Computed values

r²SCAN + T-matrix and Boltzmann transport predicts that K on the C site (K(C)) in 3C-SiC in F-43m, #216 (1×10²⁰ cm⁻³ of defects in the +3 charge state, neglecting phonon-carrier scattering) (remark: this method missed its lab check on dopants that give free carriers; the defect's scattering is probably a little low; may not be converged in the phonon mesh) has a decrease in the lattice contribution to the thermal conductivity at 300 K of 59 % and an increase in thermal resistivity at 300 K of 2.9 m K/kW.